HSE06 run on hexagonal lanthanum(III) oxide, Ge atom occupying a La lattice site, charge -2, spin 1/2, about C1 symmetry, nucleus: La with 7 O at 2.34 to 2.88 Å and 1 Ge at 3.25 Å, 3.25 Å from the atom with the most spin (remark: this charge is never the stable one; the isotropic part lacks core polarization) finished: ¹³⁹La A-tensor principal component (smallest in magnitude) = -7.41 MHz, middle eigenvalue of the ¹³⁹La hyperfine interaction tensor (ordered by absolute value) = -9.79 MHz, principal ¹³⁹La hyperfine coupling of largest magnitude = -9.91 MHz